Ga5NAs4 in Imm2, (100) surface, thickness t = 7.7 Å by r2SCAN => VBM depth below vacuum 5.46 eV
CdZnSi2As4 in I-4, Hg substituting for Zn, 1 in 8 by PBEsol => substitution energy 0.65 eV
Hf5Ru4Zn in P4/mmm, (110) surface, thickness t = 9.1 Å by HSE06 => E_vac − EF 4.40 eV
PdF3 in R-3c, neutral Pd vacancy defect, periodic cell with 32 atoms by TPSS => near-Fermi-level density of states (DOS, window half-width ≈ 0.4 eV) 0.793 states/eV per atom
FrSnAs in P63mc by r2SCAN => ΔHf -0.43 eV/atom
Ga3Al2N2As3 in Cm, Hg substitutional on Al (next to 2 N), site fraction 1/8 by PBEsol => computed gap between the highest occupied and lowest unoccupied levels 0.000 eV
Ta2Co in I4/mcm, Ir substitutional on Co, site fraction 1/8 by r2SCAN => substitution energy -0.85 eV
Na2AgP in Cmcm, neutral H at an interstitial site, 32-atom cell, chemical potentials of the pure elements by SCAN+rVV10 (remark: doubtful: it includes the strain energy of another functional's geometry) => defect formation energy 0.84 eV
Mg5Pd in P31m by rMS-RPBEl => near-Fermi-level density of states (DOS, window half-width ≈ 0.4 eV) 0.377 states/eV per atom
Nb4W3C3N4 in P3m1, As substituting for N (site 4 of 4), 25% As by HSEsol => near-Fermi-level density of states (DOS, window half-width ≈ 0.4 eV) 0.199 states/eV per atom
FrKI2 in R-3m by mBEEF (remark: doubtful: it includes the strain energy of another functional's geometry) => ΔHf -1.79 eV/atom
Hf2TiN3 in P21/m, Zr substitutional on Hf (site 1 of 2), 25% Zr substitution by HSE06 => near-Fermi-level density of states (DOS, window half-width ≈ 0.4 eV) 0.290 states/eV per atom